Calculated properties

AuSbP2 (001) (#122), slab: large by RPBE => adsorption energy of COOH by RPBE -0.53 eV, adsorption energy of HCOO by RPBE -0.51 eV, adsorption energy of COOH less that of HCOO by RPBE -0.03 eV
Fe6MgGe6 (0001) (#191) by RPBE => adsorption energy of COOH by RPBE 0.10 eV, adsorption energy of HCOO by RPBE -0.50 eV, adsorption energy of COOH less that of HCOO by RPBE 0.59 eV
WCo4GeB2 (I4/mcm), (001) surface, slab: large by RPBE => adsorption energy of COOH by RPBE -0.18 eV
NiTa2As (100) (#11) by RPBE => adsorption energy of COOH by RPBE -1.34 eV, adsorption energy of HCOO by RPBE -2.02 eV, adsorption energy of COOH less that of HCOO by RPBE 0.67 eV
Sn4CoFe (110) (#97) by RPBE => adsorption energy of COOH by RPBE 0.13 eV, adsorption energy of HCOO by RPBE -0.73 eV, adsorption energy of COOH less that of HCOO by RPBE 0.85 eV
Fe4Sb5Te3 (100) (#1), slab: large by RPBE => adsorption energy of COOH by RPBE -0.07 eV, adsorption energy of HCOO by RPBE -0.69 eV, adsorption energy of COOH less that of HCOO by RPBE 0.61 eV
Fe4GeAs3Te4 (100) (#1), slab: large by RPBE => adsorption energy of COOH by RPBE 0.18 eV, adsorption energy of HCOO by RPBE -0.23 eV, adsorption energy of COOH less that of HCOO by RPBE 0.41 eV